{"compound": "Mn31AuN32", "space_group": "I4/mmm", "method": "r²SCAN", "remark": "the magnetic order is undecided", "total magnetic moment per atom [μ_B/atom]": 0.07}
{"compound": "Mg3BiSb", "space_group": "P3m1", "method": "r2SCAN+rVV10", "total magnetic moment per atom [μ_B/atom]": 0.00}